Calculated properties

Sr2Mg2SiGe (space group P21/m) by HSE06 (remark: doubtful: it includes the strain energy of another functional's geometry) -> energy relative to the P4mm order -0.068 meV/atom
TaNbWMo (space group Cmmm) by LDA (remark: doubtful: it includes the strain energy of another functional's geometry) -> energy relative to the P4mm order 1.101 meV/atom